Si-I, F-S pair (F_{i}–S_{Si}), lowest-energy configuration for each charge state by HSE06 (remark: it may have changed its form; a charge isn't stable at this strain) → change in formation energy at -2% biaxial strain in the (001) plane in the most favourable orientation (charge 0) 40 meV, change in formation energy at +2% biaxial strain in the (001) plane in the most favourable orientation (charge 0) -273 meV, change in formation energy at +1% strain under uniaxial stress along [110] in the most favourable orientation (charge 0) -114 meV